Computed values

- CuGaO8W2 (space group P2), (001)-plane biaxial strain: -4.5%, cell clamped out of plane: DFT-PBE strain energy per atom 56.02 meV per atom, mean biaxial stress (tension positive) -19.77 GPa
- Ga2PAs (space group P3m1), -3% biaxial strain in the (0001) plane: DFT-PBEsol strain energy per atom 23.94 meV per atom, mean biaxial stress (tension positive) -6.135 GPa
- Ge3Si2 (space group R3m), (0001)-plane biaxial strain: -2.4%, cell clamped out of plane: PET-OMAD-S (machine-learned potential) strain energy per atom 14.99 meV per atom, mean biaxial stress (tension positive) -4.928 GPa
- Fe2Ni3PdPt2 (space group Pmm2), uniaxially strained by -1.5% along [001]: PET-OMat-S (machine-learned potential) strain energy per atom 1.354 meV per atom, stress along the uniaxial loading direction (positive for tension) -2.143 GPa
- Co3NiSi4 (space group R3), biaxial ε∥ = -2%, (11-20) plane: GFN1-xTB (tight binding) strain energy per atom 6.832 meV per atom, mean biaxial stress (tension positive) -4.755 GPa
- Au2FeO4Sc (space group C2/m), biaxial ε∥ = -0.5%, (001) plane: SevenNet-0 (machine-learned potential) strain energy per atom 0.439 meV per atom, mean biaxial stress (tension positive) -1.019 GPa
- Fe3Ge5HfMn3Si (space group P2), biaxial ε∥ = +0.8%, (100) plane: MACE-MPA-0 (machine-learned potential) strain energy per atom 1.532 meV per atom, mean biaxial stress (tension positive) 2.191 GPa
- Mo6NaSe8 (space group R-3), biaxial ε∥ = +1.2%, (0001) plane: PET-MAD-S 1.6 (machine-learned potential) strain energy per atom 1.072 meV per atom, mean biaxial stress (tension positive) 0.664 GPa
- Cd4KP3 (space group R-3m), biaxial ε∥ = -3%, (0001) plane: DFT-PBEsol strain energy per atom 17.35 meV per atom, mean biaxial stress (tension positive) -4.124 GPa
- Ni2Ta (space group I4/mmm), biaxial ε∥ = +2.25%, (100) plane: MACE-MPA-0 (machine-learned potential) strain energy per atom 9.980 meV per atom, mean biaxial stress (tension positive) 5.113 GPa
- AuTe2I (space group Pmma), -3% biaxial strain in the (001) plane, other dimensions held: DFT-PBEsol strain energy per atom 17.32 meV per atom, mean biaxial stress (tension positive) -3.248 GPa
- BaCaNb2O6 (space group P4/mmm), -4.5% biaxial strain in the (001) plane: PET-OMat-S (machine-learned potential) strain energy per atom 73.12 meV per atom, mean biaxial stress (tension positive) -20.99 GPa
- CaZrO3 (calcium zirconium trioxide) (space group Cm), biaxial ε∥ = -1.6%, (010) plane: rigid-ion Morse (force field) (remark: doubtful: it relaxed to a cell whose proportions differ from the given one's by over 8%) strain energy per atom 4.722 meV per atom, mean biaxial stress (tension positive) -3.554 GPa
- SnSiO4 (space group P2), -0.8% biaxial strain in the (100) plane: rigid-ion Morse (force field) strain energy per atom 0.306 meV per atom, mean biaxial stress (tension positive) -0.408 GPa
- Si2CGe (space group P3m1), -1% biaxial strain in the (10-10) plane: PET-OMAD-S (machine-learned potential) strain energy per atom 2.353 meV per atom, mean biaxial stress (tension positive) -2.461 GPa
- red mercury diiodide, (001)-plane biaxial strain: +2.4%, cell clamped out of plane: PBE+D3(BJ) strain energy per atom 4.634 meV per atom, mean biaxial stress (tension positive) 0.747 GPa